First-principles data

L12 HfRh3, -3.6% biaxial strain in the (001) plane; AM05; D(E) averaged from about 0.2 eV below to about 0.2 eV above E_F: 0.856 states/eV per atom; ⟨v_F⟩: 4.548 10⁵ m/s; strain-induced change in total energy: 48.16 meV atom⁻¹; half-trace of the in-plane stress tensor (compression negative): -15.34 GPa
HfTiN2 (space group P4/mmm); PBEsol (remark: without LO-TO splitting); highest Γ-point phonon frequency: 578 cm^-1